- Sr$_3$CuAg$_3$ in No. 12: r2SCAN meta-GGA mean Bader charge (Sr) 1.32 e, mean Bader charge (Cu) -0.62 e, mean Bader charge (Ag) -1.11 e